Crystal	Space group	System	Method	Minimum direct gap from r²SCAN-based G₀W₀ [eV]	Offset of the smallest direct gap above the band gap in G0W0 starting from r2SCAN [eV]
AlRhBr2Cl4	C2/c, monoclinic	start: r²SCAN	G₀W₀@r2SCAN	3.58	0.02
ZrMo2O8	P-31c	start: r²SCAN	G₀W₀@r2SCAN	5.27	0.08